Calculated properties

- initially adsorbate-free Mo(100) slab with Cl added at an areal density of 1.3 nm⁻², recoil ejection of Cl from the surface, kick along the outward normal to the Cl atom, which has 2 Cl-Mo bonds to the surface and is outermost, 0.79 nm² cell at 0 K: r2SCAN mean length of its Cl-Mo bonds to the surface (before the kick) 2.50 Å, Bader charge of the kicked Cl (before the kick) -0.62 e, mean Bader charge of the Mo bonded to it (before the kick) 0.19 e